DFT results

With DFT-PBEsol, we obtain for a Bi-on-Sb substitution (8-fold site) in ZnCaBaSb2 (Cmc2_1) (1 in 12) a substitution energy of 0.4 eV.
With DFT-PBEsol, we obtain for a La-on-Ca substitution in AlInCaF6 (P312) (1 in 6) a substitution energy of 1.5 eV.